HSE06 run on 4H-carborundum, Ti incorporated on the Si sublattice next to a Si vacancy, 4H polytype, charge -3, spin 1/2, on the hexagonal site of Si and the quasi-cubic site of Si, about C1 symmetry finished: spin population summed over all C atoms = 0.95 electrons, spin population summed over all Si atoms = 0.04 electrons, spin population summed over all Ti atoms = 0.01 electrons